crystal; system; functional; Ta-I distance (bond that the reaction breaks) [Å]; Ta-I Mayer bond order (bond that the reaction breaks); Ta-Ge distance (bond that the reaction forms) [Å]; Ta-Ge Mayer bond order (bond that the reaction forms); Ge-I distance (bond that the reaction forms) [Å]; Ge-I Mayer bond order (bond that the reaction forms)
TaI5···GeH2 reactant complex on the gas-phase insertion pathway to Ta(GeH2I)I4; spin-zero state; ωB97X-D3(BJ); 2.82; 0.73; 3.28; 0.24; 2.67; 0.68